Computed values

Crystal & Case & Functional & Remark & C-H distance in the transition state (breaking bond) [Å] & Magnitude of the transition state's imaginary frequency (rigid slab) [cm-1] & Net Bader charge on the adsorbate in the transition state [e] & Zero-point correction to the forward barrier [eV] \\
\hline
the reaction Ru(dmbd)(CO)3* → Ru(CH3C(CH)C(CH2)CH3)(CO)3* + H* on Ru(0001) precovered with 10.1 H per nm² & 1.59 nm² cell, dmbd: 2,3-dimethylbutadiene & rev-vdW-DF2 & the search may have missed a lower arrangement of the layer & 1.59 & 879 & -0.86 & -0.17 \\